| compound | symmetry | case | functional | result |
|---|---|---|---|---|
| Ru3 V1 | Pm-3m, #221 | - | LDA | electronic DOS in a window of about ±0.4 eV centered on the Fermi energy 1.151 states/eV per atom |
| Hf1 Ni4 Pt1 | F-43m, #216 | - | PBEsol | electronic DOS in a window of about ±0.4 eV centered on the Fermi energy 1.100 states/eV per atom |
| CoPdMnNi | R-3m | 2 + 2 superlattice | r²SCAN | electronic DOS in a window of about ±0.4 eV centered on the Fermi energy 0.779 states/eV per atom; degree of spin polarisation around EF -56.72 %; maximum local spin moment 3.699 μB |
| Au1 Mn1 S2 | P2/c, #13 | - | LDA | electronic DOS in a window of about ±0.4 eV centered on the Fermi energy 0.466 states/eV per atom; degree of spin polarisation around EF -54.63 %; maximum local spin moment 1.927 μB |
| ordered Mo0.5W0.5PtPd | Pmm2, #25 | (2,2) superlattice | PBEsol | electronic DOS in a window of about ±0.4 eV centered on the Fermi energy 0.573 states/eV per atom |
| Ni1 Si4 Ti2 Zr1 | Pm, #6 | - | PBEsol | electronic DOS in a window of about ±0.4 eV centered on the Fermi energy 0.569 states/eV per atom |
| Cd2 Ir1 Sn2 | P4/nbm, #125 | (2,2) superlattice | r²SCAN | electronic DOS in a window of about ±0.4 eV centered on the Fermi energy 0.479 states/eV per atom |
| Cu1 Pd1 Se2 Te2 | P2, #3 | (2,2) superlattice | r²SCAN | electronic DOS in a window of about ±0.4 eV centered on the Fermi energy 0.496 states/eV per atom |